First-principles data

Formula	System	Method	Remark	Result
hydroxylated α-cristobalite SiO2(101) with 4.9 single silanols per nm²	reaction O-MoCl3(OH)* + H2O → O-MoCl2(OH)2* + HCl (co-reactant's ligand exchange; following O-H* + MoCl5 → O-MoCl4* + HCl and then O-MoCl4* + H2O → O-MoCl3(OH)* + HCl; the grafted Mo is bonded to one O of the surface), 1.63 nm² supercell	rev-vdW-DF2//r2SCAN+rVV10	not checked against measurements	adsorption energy before reaction (negative if bound) -0.98 eV; reaction energy (from the separated reactants to the separated products) 0.19 eV; reaction energy (from the separated reactants to the separated products, at the best site found) 0.14 eV; reaction energy (from the separated reactants to the adsorbed products, before desorption) -0.33 eV; desorption energy of the gaseous product 0.52 eV
Br-terminated Si(001)-(2×1)	reaction H(g) + Br* → HBr(g) (abstraction by a radical) at a surface Si atom, 2.36 nm² supercell	RPBE//r2SCAN+rVV10	not checked against measurements	adsorption energy before reaction (negative if bound) 0.06 eV; reaction energy (from the separated reactants to the separated products) -0.84 eV; reaction energy (from the separated reactants to the adsorbed products, before desorption) -0.72 eV; desorption energy of the gaseous product -0.12 eV
amorphous HfO2 surface bearing 6.7 OH groups per nm²	reaction O-H* + Ta(NMe2)5 → O-Ta(NMe2)4* + HNMe2 (first ligand exchange), 1.19 nm² supercell	r2SCAN+rVV10	not checked against measurements; a more strongly bound state lies off this path; one patch of a glass that a learned potential made	adsorption energy before reaction (negative if bound) -1.35 eV
Si(001)-2x1:Cl containing one C atom in the subsurface position right below the reaction site	reaction H2(g) + Cl* → H* + HCl(g) (exchange with a surface group; the two bonds swap partners) at a surface Si atom, 2.36 nm² supercell	ωB97M-V//r2SCAN+rVV10	not checked against measurements	adsorption energy before reaction (negative if bound) -0.04 eV; reaction energy (from the separated reactants to the separated products) 0.70 eV; reaction energy (from the separated reactants to the adsorbed products, before desorption) 0.55 eV; desorption energy of the gaseous product 0.15 eV
H-covered Ge(111) with one adatom bound to each topmost Ge	etch step (*Ge)SiHF2 + HF(g) → *GeH + SiHF3(g) (HF breaking the last Si-Ge back bond), cell area 1.25 nm²	RPBE//r2SCAN+rVV10	not checked against measurements	adsorption energy before reaction (negative if bound) -0.01 eV; reaction energy (from the separated reactants to the separated products) -1.34 eV; reaction energy (from the separated reactants to the adsorbed products, before desorption) -1.18 eV; desorption energy of the gaseous product -0.16 eV
clean Si0.5Ge0.5(001)-2×1, strained to the lattice of Si (−2.0%)	reaction GeH4(g) → GeH3* + H* (dissociative adsorption) at the two atoms of one dimer (bare Ge and bare Ge), 2.36 nm² cell	rev-vdW-DF2//r2SCAN+rVV10	not checked against measurements; one random arrangement of the alloy	adsorption energy before reaction (negative if bound) -0.29 eV; reaction energy (from the separated reactants to the product) -1.30 eV
β-Si3N4(0001) with 6.0 × 10¹⁴ NH2/cm² and 6.0 × 10¹⁴ NH/cm²	etch step (*N)2(*NH)SiF + H2S(g) → (*N)2SiF(SH)···*NH2 (H2S adding across the Si-N back bond (to *NH)), cell area 1.50 nm²	HSE06-D3(BJ)//r2SCAN+rVV10 with a CCSD(T) cluster correction	not checked against measurements	adsorption energy before reaction (negative if bound) -0.30 eV; reaction energy (from the separated reactants to the product) 1.12 eV